Computed values

amorphous InGaZnO4 (cooled at 3 K/ps), O atom (bonded to 1 In, 1 Ga and 1 Zn; 3.99 Å from the defect) at an O vacancy with one H 2.1 Å away (charge -1; as H on metal; the missing O was bonded to 2 In, 1 Ga and 1 Zn; the metals nearest to the vacant site are In at 1.3 Å, In at 2.1 Å, Ga at 2.3 Å, Zn at 2.7 Å and Ga at 3.4 Å) by r2SCAN meta-GGA (remark: such values missed their lab check; a learned potential made the glass; metals trap two of the electrons, and in HSE06 such forms are almost never as stable as charge +1) -> ¹⁷O quadrupolar coupling constant C_Q 3.64 MHz, η (EFG) 0.67
amorphous In-Ga-Zn oxide (In:Ga:Zn = 4:1:1), O atom (bonded to 3 In at 2.05 to 2.06 Å), defect-free, quenched sample 5 by LAK on r²SCAN geometries (remark: such values missed their lab check; a learned potential made the glass) -> ¹⁷O quadrupolar coupling constant C_Q 4.79 MHz
amorphous In-Ga-Zn oxide (In:Ga:Zn = 1:3:2), O atom (bonded to 2 Ga and 1 Zn; 2.99 Å from the defect) at interstitial H (charge +1; as a hydroxyl; nearest metals Zn at 2.4 Å, In at 2.5 Å, Zn at 2.6 Å, Ga at 2.8 Å and Zn at 3.5 Å) by LAK on r²SCAN geometries (remark: such values missed their lab check; a learned potential made the glass) -> ¹⁷O quadrupolar coupling constant C_Q 5.28 MHz
In2O3 with an amorphous structure, O atom (bonded to 4 In; 2.69 Å from the defect) at an O vacancy (charge +2; the missing O was bonded to 3 In; nearest metals In at 2.2 Å, In at 2.3 Å, In at 2.4 Å, In at 3.1 Å and In at 3.2 Å) by HSE06 on r²SCAN geometries (remark: such values missed their lab check; a learned potential made the glass) -> ¹⁷O quadrupolar coupling constant C_Q -2.27 MHz
amorphous oxide of Ga and Zn in the atomic ratio 1:5, O atom (bonded to 4 Zn at 1.95 to 2.02 Å) (the higher in coupling of 2 such), defect-free quenched configuration #3 by r²SCAN with semicore states (remark: such values missed their lab check; a learned potential made the glass) -> ¹⁷O quadrupolar coupling constant C_Q 2.14 MHz
amorphous oxide of In and Ga in the atomic ratio 1:1, O atom (of a hydroxyl; neighbours Ga at 2.12 Å (which has 4 O), In at 2.15 Å (6 O), In at 2.24 Å (6 O); H at 0.978 Å; 0.98 Å from the defect) at an O vacancy holding two H (charge +2; as one H on metal and a hydroxyl; the missing O was bonded to 2 In and 2 Ga; nearest metals Ga at 2.0 Å, In at 2.3 Å, Ga at 2.3 Å, In at 3.0 Å and In at 3.3 Å) by HSE06 on r²SCAN geometries (remark: such values missed their lab check; a learned potential made the glass) -> ¹⁷O quadrupolar coupling constant C_Q -5.26 MHz, η (EFG) 0.51
amorphous multicomponent oxide with In, Ga and Zn cations in a mole ratio of 1:4:1, O atom (bonded to 1 In and 2 Ga; 3.50 Å from the defect) at interstitial H (charge -1; as a hydroxyl; nearest metals Ga at 2.4 Å, Ga at 2.5 Å, In at 2.5 Å, Ga at 3.3 Å and Ga at 3.5 Å) by LAK on r²SCAN geometries (remark: such values missed their lab check; a learned potential made the glass; the structure isn't a minimum in HSE06; metals trap two of the electrons, and in HSE06 such forms are almost never as stable as charge +1; includes a lasting rearrangement of the glass) -> ¹⁷O quadrupolar coupling constant C_Q 5.02 MHz
amorphous multicomponent oxide with In, Ga and Zn cations in a mole ratio of 3:2:1, O atom (bonded to 3 In and 1 Ga; 2.86 Å from the defect) at an O vacancy holding one H (charge -1; as H on metal; the missing O was bonded to 2 In and 1 Ga; nearest metals Ga at 1.7 Å, In at 1.8 Å, In at 2.2 Å, Ga at 3.1 Å and Ga at 3.4 Å) by r2SCAN meta-GGA (remark: such values missed their lab check; a learned potential made the glass; it may ionize in a larger cell; metals trap two of the electrons, and in HSE06 such forms are almost never as stable as charge +1) -> ¹⁷O quadrupolar coupling constant C_Q -0.99 MHz, η (EFG) 0.34